HSE06 hybrid DFT gives Li substituting for Ga complexed with As substituting for N in hexagonal gallium(III) nitride (charge -1, spin 1/2, about C3v symmetry, nucleus: N with 4 Ga at 1.94 to 1.96 Å, 3.46 Å from the atom with the most spin, mean of 3 alike) an isotropic ¹⁴N hyperfine coupling a of 6.01 MHz, an axial ¹⁴N hyperfine coupling b (A∥ = a + 2b) of 1.77 MHz, a quadrupole coupling eQVzz/h of ¹⁴N of 0.29 MHz, a field-gradient asymmetry η of 0.04, a net spin on the atom (in its Voronoi cell) of 0.033 electrons and a net s spin on the atom (in its PAW sphere) of 0.002 electrons. RPBE gives diffusive transport of phosphorus along the Cu(111)/TiN(111) coincidence interface (TiN terminated by N) (domain-matched at 4:3 surface unit cells, 30° twist, TiN carrying strains of -2.4% and -2.4%) (remark: the same calculation in r2SCAN missed its lab check; an idealized interface) a migration barrier of the pair of substitutional P and a vacancy on Cu sites (along [-101]) of 0.92 eV, a migration barrier of the pair of substitutional P and a vacancy on Cu sites (along [1-21]) of 0.92 eV, a migration barrier of the P interstitial or interstitialcy (along [-101]) of 0.38 eV and a migration barrier of the P interstitial or interstitialcy (along [1-21]) of 0.38 eV. r2SCAN meta-GGA gives an O atom (bonded to 3 Ga; 2.87 Å from the defect) at an O vacancy (charge 0; the missing O was bonded to 2 Ga and 1 Zn; nearest metals Ga at 1.2 Å, Ga at 1.5 Å, Zn at 2.7 Å, Ga at 3.5 Å and Zn at 3.6 Å) in amorphous gallium-zinc oxide (2:1 Ga:Zn) (remark: not checked against measurements; a learned potential made the glass; includes a lasting rearrangement of the glass; with the core hole its sign may differ) an initial-state O 1s binding-energy shift (relative to its element's mean in the defect-free film) of 0.32 eV and an initial-state O 1s binding-energy shift (relative to the same atom without the defect) of -0.25 eV. PBEsol ΔSCF on r2SCAN+rVV10 geometries predicts that a C atom (in C11H10Co2O5; bonded to O and Co; one of 4 alike) of the adsorbed product of the step CCTBA → CO* + C11H10Co2O5* (CCTBA dissociates at its Co-C bond) on bare monoclinic HfO2(-111) (coverage 0.76 per nm²) (remark: not checked against measurements; the product may have lower forms; less sure, as electrons probably drifted into a level that the hole pulls down) has a core-level C 1s binding-energy shift (relative to C bonded to O and Co in gaseous CCTBA, a mean over 6 such atoms) of -0.64 eV.